DFT results

## Mn₃GeC in No. 63
DFT (r2SCAN) results
electrons per atom (filled shells, C 2p): 3.5
band centre from the Fermi level (filled shells, C 2p): -4.98 eV

## In₃AgLa₂ in No. 8
DFT (r2SCAN) results
electrons per atom (filled shells, La 5d): 2.1
band centre from the Fermi level (filled shells, La 5d): -1.89 eV
electrons per atom (filled shells, La 4f): 0.1
band centre from the Fermi level (filled shells, La 4f): -1.30 eV
electrons per atom (filled shells, Ag 4d): 9.7
band centre from the Fermi level (filled shells, Ag 4d): -4.94 eV

## NiAg₃Cl₆ in No. 148
r2SCAN+U results
electrons per atom (filled shells, Ag 4d): 9.8
band centre from the Fermi level (filled shells, Ag 4d): -2.33 eV
electrons per atom (filled shells, Ni 3d): 8.3
band centre from the Fermi level (filled shells, Ni 3d): -3.87 eV
electrons per atom (filled shells, Cl 3p): 5.6
band centre from the Fermi level (filled shells, Cl 3p): -2.82 eV

## BiCu₂Sc₅ in No. 140
DFT (r2SCAN) results
electrons per atom (filled shells, Sc 3d): 1.9
band centre from the Fermi level (filled shells, Sc 3d): -1.34 eV
electrons per atom (filled shells, Cu 3d): 9.6
band centre from the Fermi level (filled shells, Cu 3d): -3.35 eV
electrons per atom (filled shells, Bi 6s): 1.7
band centre from the Fermi level (filled shells, Bi 6s): -11.59 eV

## SrIn2SnCl6 in R3
r2SCAN+rVV10 results
electrons per atom (filled shells, Cl 3p): 5.5
band centre from the valence band top (filled shells, Cl 3p): -2.75 eV

## Ga₂Pt₄MnMg in No. 12
DFT (r2SCAN) results
electrons per atom (filled shells, Ga 4p): 2.5
band centre from the Fermi level (filled shells, Ga 4p): -4.53 eV

## Al₃PdCa₄ in No. 25
DFT (r2SCAN) results
electrons per atom (filled shells, Pd 4d): 9.6
band centre from the Fermi level (filled shells, Pd 4d): -3.23 eV
electrons per atom (filled shells, Al 3p): 2.9
band centre from the Fermi level (filled shells, Al 3p): -1.67 eV

## BaV(PO4)2 in C2/m
r2SCAN+U results
electrons per atom (filled shells, Ba 5p): 6.0
band centre from the valence band top (filled shells, Ba 5p): -10.82 eV
electrons per atom (filled shells, V 3d): 2.9
band centre from the valence band top (filled shells, V 3d): -3.49 eV
electrons per atom (filled shells, P 3p): 1.0
band centre from the valence band top (filled shells, P 3p): -5.71 eV